r2SCAN meta-GGA predicts that the (310) surface of Co2WN3 in Cmc21 has a surface energy γ of 1.33 J m⁻².

r2SCAN meta-GGA gives a (001)-oriented monoclinic Lu2PtGe6 surface in C2/m, No. 12 a surface energy γ of 1.03 J m⁻².

r²SCAN+U gives a (102)-oriented tetragonal CuCoO2 surface in P42/mmc, No. 131 a surface energy γ of 1.09 J m⁻².

r²SCAN+rVV10 gives the (103) surface of tetragonal CsAuI3 perovskite in I4/mmm a surface energy γ of 0.27 J m⁻².

r2SCAN meta-GGA predicts that the (100) surface of AgInZrF8 in Cc has a surface energy γ of 0.36 J m⁻².

r²SCAN+D4 predicts that a (131)-oriented orthorhombic SbTe3 surface in Cmcm, No. 63 (remark: perhaps lowered by a distortion) has a surface energy γ of 0.13 J m⁻².

r2SCAN meta-GGA gives the (10-14) surface of BaPbTe2 in R-3m a surface energy γ of 0.24 J m⁻².

r2SCAN meta-GGA predicts that a (10-10)-oriented hexagonal Ga2Nb5N4 surface in P-6m2, No. 187 has a surface energy γ of 1.92 J m⁻².

r2SCAN meta-GGA predicts that a (001)-oriented monoclinic KGd(CO3)2 surface in C2/c, No. 15 (remark: perhaps lowered by a distortion) has a surface energy γ of 0.30 J m⁻².

r2SCAN meta-GGA gives the (100) surface of Ni2AlSi3 in Pn-3m (no spin) a surface energy γ of 2.08 J m⁻².

r²SCAN+rVV10 predicts that a (11-20)-oriented hexagonal Nb3S4 surface in P63/m, No. 176 has a surface energy γ of 1.12 J m⁻².

r²SCAN+rVV10 predicts that the (0001) surface of HgSc2Se2S2 in P-3m1 has a surface energy γ of 0.12 J m⁻².

r2SCAN meta-GGA gives the (010) surface of Dy10TiSi9O34 in Cm a surface energy γ of 1.44 J m⁻².

r2SCAN meta-GGA gives the (110) surface of Ca4AlTaO8 in P21/c a surface energy γ of 1.27 J m⁻².

r2SCAN meta-GGA predicts that a (102)-oriented orthorhombic TaWB2 surface in Pmc21, No. 26 has a surface energy γ of 2.68 J m⁻².

r2SCAN meta-GGA predicts that the (010) surface of Ho4GaSbS9 in Aea2 has a surface energy γ of 0.71 J m⁻².